First-principles data

formula  symmetry  system  theory  remark  effective mass of electrons [m₀]
ordered GaTe$_{0.5}$Se$_{0.25}$S$_{0.25}$  #160  -  LDA  -  0.10
MgAg$_2$ZrSe$_4$  #82  (001) biaxial strain, ε = +2.4%  AM05  -  0.69
ScGaN2  P-3m1  -  PBEsol  -  0.31
ordered CuIn$_{0.5}$Al$_{0.5}$SSe  #1  -  r2SCAN  -  0.15
fergusonite lutetium tantalate  #15  (001) biaxial strain, ε = -1%  PBEsol  -  1.48
In$_3$Ga$_4$P$_6$As  #8  -  HSE06  -  0.10
SrPbTeO$_6$  #149  -  HSE06  -  0.43
C6H14N2  P21/c  +1.5% biaxial strain in the (001) plane  r²SCAN+D3(BJ)-ATM  -  1.34
CCl3F3Ge  C2/m  -  HSE06+D3  doubtful  2.33
KAg$_3$ZrSe$_2$S$_2$  #35  +3% (001) biaxial strain, out-of-plane dimension fixed  PBEsol  -  0.28
CH4N2Se  P4/nmm  -  rev-vdW-DF2  -  0.80
C$_7$H$_3$F$_2$P  #11  -  r²SCAN+D3(BJ)  -  2.67